quartz (silica) [P3₂21, No. 154], fluorine–phosphorus complex (F_O–P_Si), charge -2, atom: F with 1 Si at 1.71 Å, part of the defect | HSE06 ΔSCF on r²SCAN geometries (remark: such values missed their lab check, which had only other elements) | core-level F 1s binding-energy shift (relative to F on O's site at charge +1): -7.77 eV
bare W(110) versus amorphous Si₃N₄ with 4.3 NH₂ and 4.3 NH per nm², initial uptake of Hf(NO3)4 after the inhibitor bis(dimethylamino)dimethylsilane (100 Pa; a layer with a one-molecule gap in each cell wherever it stays), P_prec = 10 Pa | transition-state theory on rev-vdW-DF2//r²SCAN+rVV10 (no better than guessing on published processes) (remark: this method missed its lab check on sticking probabilities; first steps on ideal surfaces, not a film's selectivity; one patch of a glass that a learned potential made; the limits are for a further step that takes 1 s or no time; the slab has a lower form; this approach missed its lab check on selectivity; uptake on Si3N4 may be too high; uptake on W(110) may be too high) | lower limit of log10 of the uptake rate on W(110) over that on Si3N4 (150 °C): 0.0 | upper limit of log10 of the uptake rate on W(110) over that on Si3N4 (150 °C): 1.6
wurtzite CoO(0001) with 5.7 bridging OH per nm² (a model of cobalt's native oxide), carrying the product of MoCl5 → MoCl4* + Cl*, reaction MoCl4* + H2 → MoHCl3* + HCl, 1.40 nm² periodic slab model | r²SCAN+rVV10 (remark: other bonds change too; the precursor's own reaction is doubtful) | length of the new Mo-H bond in the product: 1.69 Å
cluster of 2 Pt atoms on Pt(111), most stable configuration found, no reaction with the surface | DFT (PBEsol) (remark: the same calculation in r2SCAN+rVV10 missed its lab check; the program warned about an electronic state) | binding energy per atom against free atoms (positive if bound): 5.21 eV
bare tungsten(110), (diisopropylamino)silane adsorbed on a full inhibitor layer of aniline (bound by aniline → C6H6N* + ½ H2; 2.0 per nm²), 1.48 nm² periodic slab model | optB88-vdW//r²SCAN+rVV10 (remark: not checked against measurements) | molecular adsorption energy (negative if bound): -3.09 eV
an isolated pair of neutral P and Zn atoms, lowest electronic state found, relative to the separate atoms | scalar-relativistic CCSD(T) (remark: not checked against measurements) | interaction energy (1.8 Å apart): 1.634 eV | interaction energy (2 Å apart): 0.429 eV | interaction energy (2.2 Å apart): 0.079 eV
erbium-doped HfO₂ in the polar Pca2_1 phase, Er on 12.5% of cation sites with compensating V_O on 3.12% of O sites, relaxed lattice parameters and positions (zero stress), one Hf₂₈Er₄O₆₂ SQS, no configurational averaging | DFT-LDA (remark: not checked against measurements) | Hill bulk modulus: 225 GPa | Hill shear modulus: 94 GPa
a free-standing (001) film of 6 cation layers cut from polar orthorhombic (Pca21) Hf0.5Zr0.5O2, polar axis c, Hf and Zr in alternate planes, 1×2 cell, with 2 × (OH⁻ added on the positive face and H⁺ added on the negative face), doped with 1 Ti for Hf per 53 Å² cell, dopants in the outermost cation layer at the polarization's positive face | r²SCAN+rVV10 (remark: not checked against measurements; sensitive to the arrangement of H) | change on doping in the vacuum-level step (polarization's positive face minus polarization's negative face): -0.10 eV
I adatom on free-standing monolayer 2H-MoS₂ | dielectric-dependent range-separated hybrid r²SCAN | most stable charge with Fermi level in mid gap: 0.00 e | highest stable charge: 1 e | lowest stable charge: -1 e
amorphous Ga₂O₃ (a-Ga₂O₃), O atom (bonded to 3 Ga; 2.59 Å from the defect) at an O vacancy (charge +2; the missing O was bonded to 3 Ga; nearest metals Ga at 2.3 Å, Ga at 2.4 Å, Ga at 2.7 Å, Ga at 3.0 Å and Ga at 3.3 Å) | LAK on r²SCAN geometries (remark: such values missed their lab check; a learned potential made the glass) | quadrupole coupling C_Q of ¹⁷O: 5.01 MHz
unsupported (101) thin film of I41/amd anatase TiO₂ with a thickness of 4 metal-atom layers, under -2% biaxial strain, clean surfaces | r²SCAN+rVV10 (remark: not checked against measurements) | mean bond length in cation layer 1 (counted from the surface, mean of both faces): 1.905 Å | mean bond length in cation layer 2 (counted from the surface, mean of both faces): 1.927 Å
antipolar orthorhombic (Pbca) HfO2 with Zr on 50% of the cation sites, stress-free, one quasi-random Hf16Zr16O64 cell | r²SCAN+rVV10 | shortest edge of the pseudocubic cell: 5.012 Å | middle edge of the pseudocubic cell: 5.065 Å | longest edge of the pseudocubic cell: 5.239 Å